compound & symmetry & theory & mean atomic volume [Å³/atom] \\
\hline
Rb$_{6}$TlMnO$_{6}$ & P2$_{1}$ & r²SCAN+U & 21.6 \\
PbLa$_{4}$Ti$_{4}$O$_{15}$ & P$\bar{3}$c1 & r2SCAN & 12.3 \\
BC2As & I-42d & r2SCAN & 9.0 \\
Sr3La2O6 & C2/m & HSE06 & 18.7 \\